Computed values

1. m-HfO2 (-113) twin boundary: HSE (remark: from thin grains and few k-points, so it can be tenths of an eV off; may depend on the cell's size) theoretical Eg 5.57 eV, energy of the highest occupied state relative to the bulk valence-band top 0.24 eV, lowest unoccupied level relative to the bulk conduction band minimum 0.13 eV
2. wurtzite AlN with Mg on 4.17% of the cation sites and Zr on 4.17% of the cation sites, stress-free, one quasi-random Al44Mg2Zr2N48 cell: GGA-PBEsol (remark: the same calculation in r2SCAN+rVV10 missed its lab check) high-frequency relative permittivity ε_∞ perpendicular to c 4.74, out-of-plane optical dielectric constant (parallel to c) 5.00
3. Hf in place of one Rh atom 4.3 Å below the Rh(111) surface: RPBE on rescaled rev-vdW-DF2 geometries (remark: the same calculation in rev-vdW-DF2 missed its lab check on pure metals) substitutional formation energy E_form (Hf supplied by solid hafnium, Rh removed to solid rhodium) -2.36 eV
4. SiF* → F* + Si* on Ni-terminated δ-Ni2Si(100) (b < a < c setting): harmonic transition-state theory on optB88-vdW//rev-vdW-DF2 (remark: the same calculation in rev-vdW-DF2 missed its lab check on barriers) log10 of the forward rate coefficient in s⁻¹ at 200 °C 1.6, log10 of the forward rate coefficient in s⁻¹ at 300 °C 3.5, log10 of the forward rate coefficient in s⁻¹ at 400 °C 4.8